First-principles data

crystal & space group & functional & result \\
\hline
Ni8As & I4/mmm & DFT (r2SCAN) & net spin moment 0.5 μB per atom \\
C2H9CoNO7P2 & P-1 & hybrid DFT (HSE06) & computed minimum direct band gap 4.98 eV \\
KDySiS4 & P21 & DFT (r2SCAN) & NN Si–S separation 2.10 Å; NN Dy–S separation 2.77 Å; NN K–S separation 3.22 Å \\
CsBePO$_4$ (cesium beryllium phosphate) & Pnma & r²SCAN shifted to the HSE06 gap & photon energy at which the direct absorption coefficient reaches 1 μm⁻¹ 8.31 eV; computed absorption onset relative to the band gap 1.19 eV; photon energy at which the direct absorption coefficient reaches 10 μm⁻¹ 8.75 eV; direct optical absorption coefficient α at λ = 589 nm 0.00 per μm; ideal PCE at 0.5 μm absorber thickness (direct transitions only) 0.0 % \\